Task: estimate the r2SCAN+rVV10 on rev-vdW-DF2 geometries result for an ordered monolayer of the carboxylic acid C13H26O2 (R-COOH → RCOO* + H*, R = dodecyl, H* on a surface anion) on pristine GaN(10-10) (4.06 molecules per nm², 2 per cell) (remark: this kind of calculation missed its lab check; such changes were mostly too negative).
Answer: change in work function on coating (the step in the vacuum level, with no band bending) -0.89 eV

Q: What does optB88-vdW on rev-vdW-DF2 geometries give for an ordered monolayer of the amine C18H39N (R-NH2 → RNH2*, R = octadecyl) on pristine Cu(110) (3.72 molecules per nm², 1 per cell) (remark: this kind of calculation missed its lab check; such changes were mostly too negative; noisy by about 0.05 eV; a thicker slab binds a little more weakly)?
A: The change in work function on coating is -2.25 eV.

Q: What does rev-vdW-DF2 give for an ordered monolayer of the carboxylic acid C3H6O2 (R-COOH → RCOO* + ½ H2, R = ethyl) on bare Pt(111) (4.28 molecules per nm², 2 per cell) (remark: this kind of calculation missed its lab check; such changes were mostly too negative)?
A: The change in work function on coating is -2.03 eV.

Task: estimate the r2SCAN+rVV10 on rev-vdW-DF2 geometries result for an ordered monolayer of the phosphonic acid C6H6F9O3P (R-PO(OH)2 → RPO3H* + H*, R = 1H,1H,2H,2H-perfluorohexyl, H* on a surface anion) on bare TiO2(110) in the rutile structure (3.49 molecules per nm², 2 per cell) (remark: this kind of calculation missed its lab check; sensitive to the slab's thickness; such changes were mostly too negative; protons moved, so the layer isn't quite the equation's product).
Answer: change in work function on coating (the step in the vacuum level, with no band bending) 0.09 eV

Task: estimate the optB88-vdW on rev-vdW-DF2 geometries result for an ordered monolayer of the phosphonic acid C6H6F9O3P (R-PO(OH)2 → RPO3H* + ½ H2, R = 1H,1H,2H,2H-perfluorohexyl) on pristine Ag(111) (3.47 molecules per nm², 1 per cell) (remark: this kind of calculation missed its lab check; such changes were mostly too negative; noisy by about 0.05 eV).
Answer: change in work function on coating 1.22 eV

Task: estimate the rev-vdW-DF2 result for an ordered monolayer of the amine C12H27N (R-NH2 → RNH2*, R = dodecyl) on bare RuO2(110) (5.1 molecules per nm², 2 per cell) (remark: this kind of calculation missed its lab check; r2SCAN+rVV10's magnetism here may be an artefact; such changes were mostly too negative; not every molecule is bonded to the surface; without spin, though the layer may be magnetic).
Answer: change in work function on coating -1.49 eV

Q: What does optB88-vdW on rev-vdW-DF2 geometries give for an ordered monolayer of the silanetriol C12H28O3Si (O-H* + R-Si(OH)3 → O-Si(OH)2R* + H2O, R = dodecyl) on hydroxylated α-Al2O3(1-102), with 4.1 terminal OH and 4.1 bridging OH per nm² (4.11 molecules per nm², 1 per cell) (remark: this kind of calculation missed its lab check; such changes were mostly too negative; the silanes aren't cross-linked; protons moved, so the layer isn't quite the equation's product)?
A: The change in work function on coating (the step in the vacuum level, with no band bending) is 1.03 eV.

Q: What does rev-vdW-DF2 give for an ordered monolayer of the carboxylic acid C8H8O2 (R-COOH → RCOO* + H*, R = benzyl, H* on a surface anion) on pristine Cu2O(111) (4.84 molecules per nm², 3 per cell) (remark: this kind of calculation missed its lab check; such changes were mostly too negative; a non-stoichiometric surface may be more stable; not every molecule is bonded to the surface; protons moved, so the layer isn't quite the equation's product; includes a rearrangement of the surface)?
A: The change in work function on coating (the step in the vacuum level, with no band bending) is -1.22 eV.

Q: What does rev-vdW-DF2 give for an ordered monolayer of the thiol C8H18S (R-SH → RS* + ½ H2, R = octyl) on bare CoSi2(111), ending in a Si-Co-Si trilayer (4.1 molecules per nm², 2 per cell) (remark: this kind of calculation missed its lab check; such changes were mostly too negative)?
A: The change in work function on coating is -1.78 eV.

Task: estimate the optB88-vdW on rev-vdW-DF2 geometries result for an ordered monolayer of the phosphonic acid C7H9O3P (R-PO(OH)2 → RPO3H* + H*, R = benzyl, H* on a surface anion) on bare monoclinic ZrO2(-111) (2.25 molecules per nm², 1 per cell) (remark: this kind of calculation missed its lab check; such changes were mostly too negative; protons moved, so the layer isn't quite the equation's product).
Answer: change in work function on coating (the step in the vacuum level, with no band bending) -0.67 eV

Task: estimate the r2SCAN+rVV10 on rev-vdW-DF2 geometries result for an ordered monolayer of the thiol C18H38S (R-SH → RS* + H*, R = octadecyl, H* on a surface anion) on bare MgO(100) (4.55 molecules per nm², 2 per cell) (remark: this kind of calculation missed its lab check; such changes were mostly too negative; protons moved, so the layer isn't quite the equation's product).
Answer: change in work function on coating (the step in the vacuum level, with no band bending) 0.66 eV

Task: estimate the optB88-vdW on rev-vdW-DF2 geometries result for an ordered monolayer of the carboxylic acid C11H5F17O2 (R-COOH → RCOO* + ½ H2, R = 1H,1H,2H,2H-perfluorodecyl) on pristine Ti(0001) (2.69 molecules per nm², 1 per cell) (remark: this kind of calculation missed its lab check; r2SCAN+rVV10's magnetism here may be an artefact; such changes were mostly too negative; noisy by about 0.05 eV; a carboxylate has bent over, and binds through its carbon too; without spin, though the layer may be magnetic).
Answer: change in work function on coating -0.82 eV

Q: What does rev-vdW-DF2 give for an ordered monolayer of the alkyne C14H26 (Si-H* + R-C≡CH → Si-CH=CHR*, R = dodecyl) on Si(110):H (1 H per topmost Si) (4.79 molecules per nm², 2 per cell) (remark: this kind of calculation missed its lab check; such changes were mostly too negative)?
A: The change in work function on coating (the step in the vacuum level, with no band bending) is -1.05 eV.

Task: estimate the BEEF-vdW on rev-vdW-DF2 geometries result for an ordered monolayer of the sulfonic acid C6H6O3S (R-SO3H → RSO3* + H*, R = phenyl, H* on a surface anion) on (001) face of bare monoclinic HfO2 (2.53 molecules per nm², 2 per cell) (remark: this kind of calculation missed its lab check; such changes were mostly too negative; the surface may rebuild to a lower form; includes a rearrangement of the surface).
Answer: change in work function on coating (the step in the vacuum level, with no band bending) -0.86 eV

Q: What does rev-vdW-DF2 give for an ordered monolayer of the phosphonic acid C11H23O3P (R-PO(OH)2 → RPO3H* + ½ H2, R = undec-10-enyl) on pristine RuAl(110) (3.99 molecules per nm², 1 per cell) (remark: this kind of calculation missed its lab check; r2SCAN+rVV10's magnetism here may be an artefact; such changes were mostly too negative)?
A: The change in work function on coating is -0.82 eV.

Q: What does BEEF-vdW on rev-vdW-DF2 geometries give for an ordered monolayer of the alkyne C14H26 (R-C≡CH → RCC* + ½ H2, R = dodecyl) on pristine Rh(111) (4.6 molecules per nm², 2 per cell) (remark: this kind of calculation missed its lab check; such changes were mostly too negative)?
A: The change in work function on coating is -1.29 eV.

Task: estimate the optB88-vdW on rev-vdW-DF2 geometries result for an ordered monolayer of the silanetriol C10H7F17O3Si (O-H* + R-Si(OH)3 → O-Si(OH)2R* + H2O, R = 1H,1H,2H,2H-perfluorodecyl) on hydroxylated rutile SnO2(110), with 4.7 terminal OH and 4.7 bridging OH per nm² (3.11 molecules per nm², 2 per cell) (remark: this kind of calculation missed its lab check; sensitive to the slab's thickness; such changes were mostly too negative; the silanes aren't cross-linked).
Answer: change in work function on coating (the step in the vacuum level, with no band bending) 1.05 eV

Q: What does rev-vdW-DF2 give for an ordered monolayer of the thiol C4H10S (R-SH → RS* + ½ H2, R = butyl) on pristine Nb(110) (4.34 molecules per nm², 1 per cell) (remark: this kind of calculation missed its lab check; such changes were mostly too negative)?
A: The change in work function on coating is -2.13 eV.

Task: estimate the rev-vdW-DF2 result for an ordered monolayer of the phosphonic acid C8H19O3P (R-PO(OH)2 → RPO3H* + H*, R = octyl, H* on a surface anion) on bare hexagonal La2O3(0001) (3.74 molecules per nm², 2 per cell) (remark: this kind of calculation missed its lab check; such changes were mostly too negative; protons moved, so the layer isn't quite the equation's product; includes a rearrangement of the surface).
Answer: change in work function on coating (the step in the vacuum level, with no band bending) -0.81 eV

Q: What does optB88-vdW on rev-vdW-DF2 geometries give for an ordered monolayer of the sulfonic acid C10H5F17O3S (R-SO3H → RSO3* + H*, R = 1H,1H,2H,2H-perfluorodecyl, H* on a surface anion) on bare GeO2(110) in the rutile structure (2.24 molecules per nm², 2 per cell) (remark: this kind of calculation missed its lab check; sensitive to the slab's thickness; such changes were mostly too negative)?
A: The change in work function on coating (the step in the vacuum level, with no band bending) is -0.88 eV.

Task: estimate the BEEF-vdW on rev-vdW-DF2 geometries result for an ordered monolayer of the sulfonic acid C4H10O3S (R-SO3H → RSO3* + ½ H2, R = butyl) on pristine Ir(111) (5.24 molecules per nm², 1 per cell) (remark: this kind of calculation missed its lab check; such changes were mostly too negative).
Answer: change in work function on coating -3.44 eV

Task: estimate the rev-vdW-DF2 result for an ordered monolayer of the phosphonic acid C12H11O3P (R-PO(OH)2 → RPO3H* + ½ H2, R = biphenyl-4-yl) on pristine Ni(111) (3.21 molecules per nm², 1 per cell) (remark: this kind of calculation missed its lab check; such changes were mostly too negative).
Answer: change in work function on coating -1.22 eV

Q: What does r2SCAN+rVV10 on rev-vdW-DF2 geometries give for an ordered monolayer of the alkyne C12H5F17 (R-C≡CH → RCC* + ½ H2, R = 1H,1H,2H,2H-perfluorodecyl) on pristine Au(111) (2.29 molecules per nm², 1 per cell) (remark: this kind of calculation missed its lab check; such changes were mostly too negative; without the herringbone reconstruction)?
A: The change in work function on coating is -0.61 eV.

Q: What does BEEF-vdW on rev-vdW-DF2 geometries give for an ordered monolayer of the phosphonic acid C4H11O3P (R-PO(OH)2 → RPO3H* + H*, R = butyl, H* on a surface anion) on bare tetragonal SrTiO3(001), SrO-ended (2.2 molecules per nm², 2 per cell) (remark: this kind of calculation missed its lab check; such changes were mostly too negative; protons moved, so the layer isn't quite the equation's product; includes a rearrangement of the surface)?
A: The change in work function on coating (the step in the vacuum level, with no band bending) is 2.00 eV.

Q: What does rev-vdW-DF2 give for an ordered monolayer of the thiol C11H22S (R-SH → RS* + ½ H2, R = undec-10-enyl) on pristine Ta(110) (5.21 molecules per nm², 2 per cell) (remark: this kind of calculation missed its lab check; such changes were mostly too negative)?
A: The change in work function on coating is -2.22 eV.

Q: What does r2SCAN+rVV10 on rev-vdW-DF2 geometries give for an ordered monolayer of the alkyne C12H5F17 (R-C≡CH → RCC* + ½ H2, R = 1H,1H,2H,2H-perfluorodecyl) on pristine Co(0001) (3.17 molecules per nm², 1 per cell) (remark: this kind of calculation missed its lab check; such changes were mostly too negative)?
A: The change in work function on coating is -0.02 eV.

Task: estimate the r2SCAN+rVV10 on rev-vdW-DF2 geometries result for an ordered monolayer of the carboxylic acid C9H18O2 (R-COOH → RCOO* + H*, R = octyl, H* on a surface anion) on bare Ga2O3(010) in its β phase (2.91 molecules per nm², 2 per cell) (remark: this kind of calculation missed its lab check; such changes were mostly too negative).
Answer: change in work function on coating (the step in the vacuum level, with no band bending) -1.55 eV